Simulation summary

PW91 gives NaLiTaNbO₆ (R3) a calculated electronic band gap of 3.23 eV.
PBE gives In3NP2 (Immm) a density of states within about 0.2 eV of the Fermi energy of 0.278 states/eV per atom.
HSE03 gives CdCl2-type CdBr₂ a calculated minimum direct energy gap of 3.912 eV. When it is measured, the band gap is 4.5 eV.
PBEsol gives MnNiB₂P₂ (Pm) (biaxial ε∥ = -1.2%, (010) plane) a d_max from P to its first coordination shell of 2.396 Å and a strain perpendicular to the (010) plane of 1.203 %.
SevenNet-l3i5 (machine-learned potential) predicts that sodium lithium yttrium selenide (NaLiY₂Se₄) (Cm) has a Hill-averaged shear modulus GH of 22.73 GPa, a Young's modulus E in the Hill approximation of 57.08 GPa, a Hill-averaged Poisson ratio of 0.256, a polycrystalline longitudinal sound velocity of 3.966 km/s, a transverse elastic wave velocity in the polycrystal of 2.273 km/s and a Debye temperature derived from elastic moduli of 258.1 K.
PBE gives MgMnZnN3 (Cc) (spins ferromagnetic) an a-axis lattice constant of 9.705 Å, a unit-cell parameter b of 5.621 Å, a c-axis lattice parameter of 5.181 Å, a volumetric mass density of 4.387 g/cm³, an average nearest-neighbor distance ⟨dNN⟩ of 1.865 Å and a lattice angle β of the conventional cell of 90.00 °.
TPSS predicts that spinel MnTi₂O₄ (uniaxial ε_[110] = +1.5%, ε⊥ = 0) has a magnetic moment per atom of 0.47 μ_B/atom.
LDA predicts that scandium indium aluminum nitride (ScInAlN₃) (P3m1) (under uniaxial strain of -3% in the [11̄00] direction) has a V/N of 10.3 Å³/atom.
MACE-MPA-0+D3(BJ) (machine-learned potential) predicts that Al₂AsSb (R3m) (biaxial ε∥ = +2.4%, (101̄0) plane) (remark: without LO-TO splitting) has a highest optical phonon frequency at Γ of 332 cm-1.
PBEsol gives molybdenum niobium nitride (Mo₃NbN₄) (Cmmm) a ΔEf of -0.47 eV per atom.
PBE predicts that cubic SrTiO₃ (Pm3̄m) has a Hill-averaged Poisson ratio of 0.231, a polycrystalline longitudinal sound velocity of 8.241 km/s, a transverse elastic wave velocity in the polycrystal of 4.876 km/s and a Debye temperature derived from elastic moduli of 697.7 K. Measurements on it find a Poisson's ratio of 0.23, a longitudinal speed of sound of 8.029 km/s (perovskite, cubic, 298 K, Hill average of single-crystal constants, ultrasonic pulse), a transverse speed of sound of 4.78 km/s (perovskite structure, polycrystal) and a Debye temperature of 490 K.
PBEsol predicts that TlBiTe2 (R-3m) (remark: doubtful: it includes the strain energy of another functional's geometry) has a ΔEf of -0.24 eV per atom.